Crystal & System & Theory & Remark & E$_a$(molecular desorption, 400 °C) in the Arrhenius rate law [eV] & 250 °C rate constant for desorption as the intact molecule, as log10(k/s⁻¹) & 400 °C rate constant for desorption as the intact molecule, as log10(k/s⁻¹) & 550 °C rate constant for desorption as the intact molecule, as log10(k/s⁻¹) \\
\hline
a-Al$_2$O$_3$ (7.2 OH/nm²) & MoCl5 adsorbed on a full inhibitor layer of trichloro(propyl)silane (bound by Si(nPr)Cl3 + H* → SiC3H7Cl2* + HCl; 2.7 per nm²), less one molecule per cell,, supercell area of 1.11 nm² & transition-state theory on optB88-vdW//r2SCAN+rVV10 & not checked against measurements; one patch of a glass that a learned potential made; the slab has a lower form; with estimated vibrations & 1.43 & 4.5 & 7.6 & 9.6 \\